First-principles data

DFT-r2SCAN predicts that YPbSn [Cmcm, orthorhombic] has a calculated band gap of 0.00 eV.
r2SCAN+U gives V₂O₄F [Cc, monoclinic] a net magnetic moment of 0.00 μB/atom.
DFT-r2SCAN gives Mn₇C₃ [Pnma, orthorhombic] a log moment slope with log volume of 1.53 and a hydrostatic bulk modulus of 110 GPa.
DFT-r2SCAN predicts that Y3IrAg2In3 [P-62m] has a permittivity at 633 nm (ε1) of 4.3 and a permittivity at 633 nm (ε2) of 18.
DFT-r2SCAN gives CsRb2ScCl6 [P21/c] a r2SCAN gap without the coupling of 4.51 eV.
DFT-r2SCAN gives Na₂Cu₂B₁₂O₂₁ [C2/c, monoclinic] a distance to the next valence band of its spin of 0.00 eV.
r2SCAN+U gives La2Mn2O7 [Fd-3m] a mean spins with what they induce (Mn) of 3 μB.
DFT-r2SCAN gives CsLi₂(OH)₃ [P2₁/m, monoclinic] an electrons per atom (filled shells, Cs 5p) of 5.9, a band centre from the valence band top (filled shells, Cs 5p) of -6.46 eV, an electrons per atom (filled shells, O 2p) of 5.2, a band centre from the valence band top (filled shells, O 2p) of -1.57 eV, an electrons per atom (filled shells, H 1s) of 0.3 and a band centre from the valence band top (filled shells, H 1s) of -4.52 eV.
r2SCAN+U predicts that Ba₂Cu₇(AsO₄)₆ [P-1, triclinic] has an energy above hull of 0.0 meV/atom and a density of 5.13 g/cm³.
DFT-r2SCAN predicts that ScHfZr₄Ge₄ [P4/m, tetragonal] has a field gradient Vzz (Sc) of 0.26 ×10²¹ V/m², a field gradient's asymmetry (Sc) of 0.00, a quadrupole coupling size (Sc) of 1.37 MHz, a highest NQR line (Sc) of 0.293 MHz, a field gradient Vzz (Hf) of -0.32 ×10²¹ V/m² and a field gradient's asymmetry (Hf) of 0.00.
DFT-r2SCAN gives TbMnSi [P4/nmm, tetragonal] a net moment without 4f moments of 0.00 μB per formula unit.
DFT-r2SCAN predicts that PtAuZn₄ [C2/m, monoclinic] has a plasma frequency of 7.50 eV, a rms Fermi velocity of 11.1 ×10⁵ m/s, a resistivity times mean free path of 10.4 ×10⁻¹⁶ Ω m², a lowest plasma frequency of 6.19 eV, a highest plasma frequency of 8.12 eV and a resistivity times mean free path along best axis of 9.09 ×10⁻¹⁶ Ω m².
DFT-r2SCAN predicts that YSc₃Fe [Pm-3m, cubic] has a net magnetic moment of 0.05 μB/atom.
DFT-r2SCAN predicts that RuIrCuSi [F-43m, cubic] has an electrons per atom (filled shells, Ru 4d) of 7.6, a band centre from the Fermi level (filled shells, Ru 4d) of -2.62 eV, an electrons per atom (filled shells, Ir 5d) of 8.2, a band centre from the Fermi level (filled shells, Ir 5d) of -3.40 eV, an electrons per atom (filled shells, Cu 3d) of 9.6 and a band centre from the Fermi level (filled shells, Cu 3d) of -3.06 eV.
r2SCAN+U+rVV10 gives RbMnAuCl₆ [C2, monoclinic] an energy above hull of 93 meV/atom, a density of 3.44 g/cm³ and a formation energy with spin-orbit coupling of -1.198 eV/atom.
r2SCAN+rVV10 shifted to the HSE06 gap gives K₅CuO₂S [P4/mmm, tetragonal] a refractive index at 589 nm (across c) of 1.77 and a refractive index at 589 nm (along c) of 1.79.
DFT-r2SCAN predicts that TiSiAs [P4/nmm, tetragonal] has an electrons per atom (filled shells, Ti 3d) of 3.0, a band centre from the Fermi level (filled shells, Ti 3d) of -1.83 eV, an electrons per atom (filled shells, Si 3p) of 2.9, an electrons per atom (filled shells, As 4s) of 1.7, a band centre from the Fermi level (filled shells, As 4s) of -10.75 eV and an electrons per atom (filled shells, As 4p) of 3.5.
DFT-r2SCAN gives FeNi₂Pt [P4/mmm, tetragonal] a bulk modulus of 220 GPa.
DFT-r2SCAN gives Ba2NiSn6 [P-3m1] a mean Bader basin volume (Ba) of 28.5 Å³, a mean Bader basin volume (Ni) of 16.0 Å³ and a mean Bader basin volume (Sn) of 31.7 Å³.
DFT-r2SCAN gives antiperovskite lithium oxybromide a mean Bader basin volume (Li) of 3.3 Å³, a mean Bader basin volume (O) of 18.6 Å³ and a mean Bader basin volume (Br) of 33.3 Å³.
DFT-r2SCAN gives Y₂RhAl₈ [P4/mmm, tetragonal] a volume of 18.4 Å³/atom.
r2SCAN shifted to the HSE06 gap predicts that Ba₂GdO₃Br [P4/nmm, tetragonal] has a refractive index at 589 nm (across c) of 1.93 and a refractive index at 589 nm (along c) of 1.97.
r2SCAN+U predicts that Sr₃PbNiO₆ [R-3c, rhombohedral] has an electron density of states mass of 0.42 m_e, an effective density of conduction states at 300 K of 6.9e+18 per cm³, a distance to the next conduction band of its spin of 0.71 eV, a hole mass of 7.4 m_e, a hole density of states mass of 15 m_e and an effective density of valence states at 300 K of 1.4e+21 per cm³.
DFT-r2SCAN gives NaCaY(SO₄)₃ [R3c, rhombohedral] a nearest neighbours (S–O) of 1.46 Å, a nearest neighbours (Y–O) of 2.23 Å, a nearest neighbours (Ca–O) of 2.26 Å and a nearest neighbours (Na–O) of 2.53 Å.
r2SCAN+rVV10 shifted to the HSE06 gap gives Ba(PF6)2 [P1] a refractive index at long wavelengths of 1.41, an electronic permittivity of 1.98, a refractive index at 589 nm of 1.41, a birefringence at long wavelengths of 0.006, a birefringence at 589 nm of 0.006 and a Abbe number of 130.
DFT-r2SCAN gives Co₂RuGa₄ [I4/mmm, tetragonal] a nearest neighbours (Co–Ga) of 2.50 Å and a nearest neighbours (Ru–Ga) of 2.50 Å.
DFT-r2SCAN gives Hf₂GeSb [R3m, rhombohedral] a nearest neighbours (Hf–Ge) of 2.66 Å and a nearest neighbours (Hf–Sb) of 2.93 Å.
DFT-r2SCAN gives Ca₃Ga₂Ge₂ [C2/m, monoclinic] a formation energy of -0.65 eV/atom.
DFT-r2SCAN predicts that Sc4Ni2Pt [R-3m] has a permittivity at 633 nm (ε1) of -0.48 and a permittivity at 633 nm (ε2) of 12.
DFT-r2SCAN predicts that MnNi₃ [I4/mmm, tetragonal] has a net magnetic moment of 1.41 μB/atom. As measured, Ni0.75Mn0.25 (Pm-3m) has a saturation moment per atom of 1.02 μB (atomically ordered).
DFT-r2SCAN predicts that SrPt2Sn2 [P4/nmm] has an absorption of a small sphere in water (400 to 700 nm) of 31 μm²/μm³ and an absorption of a small sphere in water (700 to 1350 nm) of 5.0 μm²/μm³.
DFT-r2SCAN predicts that Sc₂NiAl [Pmm2, orthorhombic] has an electrons per atom (filled shells, Sc 3d) of 1.9, a band centre from the Fermi level (filled shells, Sc 3d) of -1.82 eV, an electrons per atom (filled shells, Ni 3d) of 8.8, a band centre from the Fermi level (filled shells, Ni 3d) of -1.88 eV, an electrons per atom (filled shells, Al 3p) of 2.6 and a band centre from the Fermi level (filled shells, Al 3p) of -2.42 eV.